{"formula": "Mg6Pt5", "sg": "No. 65", "xc": "DFT-r2SCAN", "electrons per atom (filled shells, Pt 5d)": 9.5, "band centre from the Fermi level (filled shells, Pt 5d) [eV]": -3.30}
{"formula": "HgVSbCl6", "sg": "No. 149", "xc": "r²SCAN+U+rVV10", "electrons per atom (filled shells, Hg 5d)": 10, "band centre from the valence band top (filled shells, Hg 5d) [eV]": -3.80, "electrons per atom (filled shells, V 3d)": 3.4, "band centre from the valence band top (filled shells, V 3d) [eV]": -2.48, "electrons per atom (filled shells, Sb 5s)": 2.0, "band centre from the valence band top (filled shells, Sb 5s) [eV]": -7.75}
{"formula": "Cu4In", "sg": "No. 74", "xc": "DFT-r2SCAN", "electrons per atom (filled shells, Cu 3d)": 9.8, "band centre from the Fermi level (filled shells, Cu 3d) [eV]": -3.13, "electrons per atom (filled shells, In 5s)": 1.3, "band centre from the Fermi level (filled shells, In 5s) [eV]": -6.38, "electrons per atom (filled shells, In 5p)": 2.8, "band centre from the Fermi level (filled shells, In 5p) [eV]": -3.74}
{"formula": "LiErS2", "sg": "No. 166", "xc": "DFT-r2SCAN", "electrons per atom (filled shells, Er 5d)": 1.8, "electrons per atom (filled shells, S 3p)": 4.9, "band centre from the valence band top (filled shells, S 3p) [eV]": -1.84}
{"formula": "Pb7Bi4Se13", "sg": "C2/m", "xc": "r²SCAN+rVV10", "electrons per atom (filled shells, Pb 6s)": 1.9, "band centre from the valence band top (filled shells, Pb 6s) [eV]": -7.34, "electrons per atom (filled shells, Pb 6p)": 1.6, "electrons per atom (filled shells, Bi 6s)": 2.0, "band centre from the valence band top (filled shells, Bi 6s) [eV]": -10.46, "electrons per atom (filled shells, Bi 6p)": 2.3}
{"formula": "BaY2Mo4O16", "sg": "No. 15", "xc": "DFT-r2SCAN", "electrons per atom (filled shells, Ba 5p)": 5.9, "band centre from the valence band top (filled shells, Ba 5p) [eV]": -9.78, "electrons per atom (filled shells, Y 4d)": 1.1, "band centre from the valence band top (filled shells, Y 4d) [eV]": -3.06, "electrons per atom (filled shells, Mo 4d)": 3.4, "band centre from the valence band top (filled shells, Mo 4d) [eV]": -3.83}
{"formula": "Y4C2Te", "sg": "R-3m", "xc": "r²SCAN+rVV10", "electrons per atom (filled shells, Y 4d)": 1.9, "electrons per atom (filled shells, C 2p)": 3.4, "band centre from the Fermi level (filled shells, C 2p) [eV]": -1.95, "electrons per atom (filled shells, Te 5s)": 1.6, "band centre from the Fermi level (filled shells, Te 5s) [eV]": -11.75, "electrons per atom (filled shells, Te 5p)": 4.5}
{"formula": "Y8BTe4S3", "sg": "R-3m", "xc": "r²SCAN+rVV10", "electrons per atom (filled shells, Y 4d)": 2.1, "electrons per atom (filled shells, B 2p)": 2.7, "band centre from the Fermi level (filled shells, B 2p) [eV]": -1.52, "electrons per atom (filled shells, Te 5s)": 1.6, "band centre from the Fermi level (filled shells, Te 5s) [eV]": -12.34, "electrons per atom (filled shells, Te 5p)": 4.6}
{"formula": "Cs2RbLaF6", "sg": "No. 14", "xc": "DFT-r2SCAN", "electrons per atom (filled shells, La 4f)": 0.2, "band centre from the valence band top (filled shells, La 4f) [eV]": -0.43, "electrons per atom (filled shells, F 2p)": 5.7, "band centre from the valence band top (filled shells, F 2p) [eV]": -0.60}
{"formula": "SrAuGe3", "sg": "No. 107", "xc": "DFT-r2SCAN", "electrons per atom (filled shells, Au 5d)": 9.6, "band centre from the Fermi level (filled shells, Au 5d) [eV]": -5.57, "electrons per atom (filled shells, Ge 4s)": 1.6, "band centre from the Fermi level (filled shells, Ge 4s) [eV]": -8.50, "electrons per atom (filled shells, Ge 4p)": 2.9, "band centre from the Fermi level (filled shells, Ge 4p) [eV]": -3.55}
{"formula": "V2O(PO4)2", "sg": "No. 62", "xc": "r²SCAN+U", "electrons per atom (filled shells, V 3d)": 2.9, "band centre from the valence band top (filled shells, V 3d) [eV]": -3.49, "electrons per atom (filled shells, P 3p)": 1.0, "band centre from the valence band top (filled shells, P 3p) [eV]": -6.26, "electrons per atom (filled shells, O 2p)": 4.9, "band centre from the valence band top (filled shells, O 2p) [eV]": -3.94}
{"formula": "C15H17N3O3S", "sg": "No. 2", "xc": "r²SCAN+rVV10", "electrons per atom (filled shells, C 2p)": 2.7, "band centre from the valence band top (filled shells, C 2p) [eV]": -5.79, "electrons per atom (filled shells, H 1s)": 0.7, "band centre from the valence band top (filled shells, H 1s) [eV]": -6.21, "electrons per atom (filled shells, O 2p)": 4.2, "band centre from the valence band top (filled shells, O 2p) [eV]": -4.95}
{"formula": "Nb2V3Mn", "sg": "No. 194", "xc": "DFT-r2SCAN", "electrons per atom (filled shells, Nb 4d)": 4.3, "band centre from the Fermi level (filled shells, Nb 4d) [eV]": -1.96, "electrons per atom (filled shells, V 3d)": 3.9, "band centre from the Fermi level (filled shells, V 3d) [eV]": -1.71, "electrons per atom (filled shells, Mn 3d)": 5.9, "band centre from the Fermi level (filled shells, Mn 3d) [eV]": -2.07}
{"formula": "Co2(OH)3Cl", "sg": "No. 12", "xc": "r²SCAN+U", "electrons per atom (filled shells, Cl 3p)": 5.6, "band centre from the valence band top (filled shells, Cl 3p) [eV]": -3.15}
{"formula": "NaCrVSe4", "sg": "No. 6", "xc": "DFT-r2SCAN", "electrons per atom (filled shells, Cr 3d)": 4.8, "band centre from the valence band top (filled shells, Cr 3d) [eV]": -2.41, "electrons per atom (filled shells, V 3d)": 3.7, "band centre from the valence band top (filled shells, V 3d) [eV]": -2.11, "electrons per atom (filled shells, Se 4p)": 4.6, "band centre from the valence band top (filled shells, Se 4p) [eV]": -2.90}
{"formula": "BaNiSc2S4", "sg": "No. 63", "xc": "DFT-r2SCAN", "electrons per atom (filled shells, Ba 5p)": 6.0, "band centre from the valence band top (filled shells, Ba 5p) [eV]": -13.57, "electrons per atom (filled shells, Ni 3d)": 8.9, "band centre from the valence band top (filled shells, Ni 3d) [eV]": -1.54, "electrons per atom (filled shells, Sc 3d)": 1.7, "electrons per atom (filled shells, S 3p)": 5.0}
{"formula": "TiNi12Al3", "sg": "P4/mmm", "xc": "DFT-r2SCAN", "electrons per atom (filled shells, Ti 3d)": 3.0, "band centre from the Fermi level (filled shells, Ti 3d) [eV]": -2.77, "electrons per atom (filled shells, Ni 3d)": 8.9, "band centre from the Fermi level (filled shells, Ni 3d) [eV]": -2.09, "electrons per atom (filled shells, Al 3p)": 2.4, "band centre from the Fermi level (filled shells, Al 3p) [eV]": -4.36}
{"formula": "Ag2TiTe3", "sg": "No. 12", "xc": "r²SCAN+rVV10", "electrons per atom (filled shells, Ag 4d)": 9.8, "band centre from the valence band top (filled shells, Ag 4d) [eV]": -4.80, "electrons per atom (filled shells, Ti 3d)": 2.8, "band centre from the valence band top (filled shells, Ti 3d) [eV]": -2.21, "electrons per atom (filled shells, Te 5s)": 1.8, "band centre from the valence band top (filled shells, Te 5s) [eV]": -11.52}
{"formula": "FrPbBiCl6", "sg": "P312", "xc": "r²SCAN+rVV10", "electrons per atom (filled shells, Pb 6s)": 2.0, "band centre from the valence band top (filled shells, Pb 6s) [eV]": -5.56, "electrons per atom (filled shells, Pb 6p)": 1.2, "electrons per atom (filled shells, Bi 6s)": 2.0, "band centre from the valence band top (filled shells, Bi 6s) [eV]": -8.72, "electrons per atom (filled shells, Bi 6p)": 1.8}
{"formula": "LaSc2Fe", "sg": "No. 123", "xc": "DFT-r2SCAN", "electrons per atom (filled shells, Fe 3d)": 6.9, "band centre from the Fermi level (filled shells, Fe 3d) [eV]": -1.89}
{"formula": "C8H9NO", "sg": "No. 2", "xc": "r²SCAN+rVV10", "electrons per atom (filled shells, N 2p)": 3.6, "band centre from the valence band top (filled shells, N 2p) [eV]": -5.99}
{"formula": "NaGa2UI8", "sg": "No. 10", "xc": "r²SCAN+U", "electrons per atom (filled shells, Ga 4s)": 1.7, "band centre from the Fermi level (filled shells, Ga 4s) [eV]": -4.13, "electrons per atom (filled shells, Ga 4p)": 1.3, "electrons per atom (filled shells, U 6d)": 2.3, "electrons per atom (filled shells, U 5f)": 2.9, "band centre from the Fermi level (filled shells, U 5f) [eV]": -1.39}
{"formula": "Ba2FeNbO6", "sg": "No. 194", "xc": "r²SCAN+U", "electrons per atom (filled shells, Ba 5p)": 5.9, "band centre from the valence band top (filled shells, Ba 5p) [eV]": -11.02, "electrons per atom (filled shells, Fe 3d)": 5.7, "band centre from the valence band top (filled shells, Fe 3d) [eV]": -5.61, "electrons per atom (filled shells, Nb 4d)": 2.6, "band centre from the valence band top (filled shells, Nb 4d) [eV]": -4.25}
{"formula": "K2PdAs2Se6", "sg": "No. 147", "xc": "r²SCAN+rVV10", "electrons per atom (filled shells, As 4p)": 2.9, "electrons per atom (filled shells, Se 4p)": 4.5, "band centre from the valence band top (filled shells, Se 4p) [eV]": -2.54}